First-principles data

We ran HSE on a C dangling bond back-bonded to three Si atoms near the SiO2/4H-SiC(1-100) interface (0.4 Å into the 4H-SiC from interface 1) (remark: one site in one model; shallow levels aren't counted) and found that its most stable defect charge state at the valence-band edge of 4H-SiC is 0.00 e and its q at EF = E_CBM (4H-SiC) is -1 e.